[hybrid DFT (HSE06)] Sr5(AsO4)3(O2) (space group P63/m): calculated gap of one spin = 5.77 eV